Formula	Symmetry	Case	Method	γ_surf [J m⁻²]
Ca2Pd3In(10-11) surface	No. 166	half a layer of Pd termination above Ca	r²SCAN	1.01
Li5La5Si4N12(110) surface	No. 117	half a layer of La4N4 termination above N	r²SCAN	1.29
CsMgH3(10-14) surface	No. 166	half a layer of Mg2H2 termination above 2 H	r²SCAN	0.31
Sc6Ru5Si(100) surface	No. 65	Sc6Ru5Si termination above Sc6Ru5Si	r²SCAN	1.92
NaAlO2(010) surface	No. 33	O termination above NaAl	r²SCAN	1.60
Ti3C2N(010) surface	No. 71	Ti3C2N termination above Ti3C2N	r²SCAN	1.60
Ge4SeS3(-112) surface	No. 2	2 S termination above Se	r²SCAN+rVV10	0.37
Ca2MgCrN4(010) surface	No. 31	Ca2N2 termination above MgCr	r²SCAN	1.03
InAs2Se6(110) surface	No. 15	Se termination above As	r²SCAN+rVV10	0.33
Y2VO5	C2/c	(20-1) surface, ending in O over O	r²SCAN+U	0.86
Ruddlesden-Popper K3Zn2F7(101) surface	-	half a layer of F termination above ZnF, F and K	r²SCAN	0.53
MgBe2N2(10-11) surface	No. 164	Be termination above N	r²SCAN	1.22
PuRu3B2	P6/mmm	(0001) surface, ending in half a plane of PuB2 over 3 Ru	r²SCAN	2.70
MgHg2Cd2Te5	I-4m2	(1110) surface, ending in MgHg2Cd2Te5 over MgHg2Cd2Te5	r²SCAN+rVV10	0.34
Ag2Mo2O7(1-11) surface	No. 2	O termination above Ag	r²SCAN	0.37
TaCoP(001) surface	No. 62	Co termination above P	r²SCAN	2.40